Simulation summary

When trigonal Cs$_3$KNa$_2$Bi$_2$ (P3m1, trigonal) is calculated with r2SCAN+rVV10, the distance to the next valence band is 0.00 eV. When LiCrAsO (Pmma) is calculated with DFT (r2SCAN), the field gradient Vzz (O) is -6.20 ×10²¹ V/m², the field gradient's asymmetry (O) is 0.57, the quadrupole coupling size (O) is 3.84 MHz and the highest NQR line (O) is 1.09 MHz. When orthorhombic TiNb$_2$Ge$_6$ (C222, orthorhombic) is calculated with DFT (r2SCAN), the mean interband ε2 from 800 to 2500 nm is 27. When orthorhombic Sr$_3$Ni$_6$As$_4$P$_2$ (Immm, orthorhombic) is calculated with DFT (r2SCAN), the volume is 17 Å³/atom. When cubic AgCo$_2$S$_4$ (Fd$\bar{3}$m, cubic) is calculated with DFT (r2SCAN), the calculated band gap is 0.0 eV. When monoclinic Tl$_2$HgMnCl$_6$ (C2/m, monoclinic) is calculated with hybrid DFT (HSE06), the calculated band gap is 2.4 eV. When trigonal Mg$_2$TeS (P3m1, trigonal) is calculated with r2SCAN+rVV10, the electrons per atom (filled shells, Te 5s) is 1.8, the band centre from the valence band top (filled shells, Te 5s) is -10.22 eV, the electrons per atom (filled shells, Te 5p) is 5.4, the band centre from the valence band top (filled shells, Te 5p) is -1.68 eV, the electrons per atom (filled shells, S 3p) is 5.4 and the band centre from the valence band top (filled shells, S 3p) is -2.84 eV. We ran r2SCAN+U+rVV10 on rhombohedral Na$_6$CoBr$_6$Cl$_2$ (R$\bar{3}$m, rhombohedral) and found that its field gradient Vzz (Co) is 7.63 ×10²¹ V/m², its field gradient's asymmetry (Co) is 0.00, its quadrupole coupling size (Co) is 77.5 MHz, its highest NQR line (Co) is 16.6 MHz, its field gradient Vzz (Br) is 10.7 ×10²¹ V/m² and its field gradient's asymmetry (Br) is 0.07.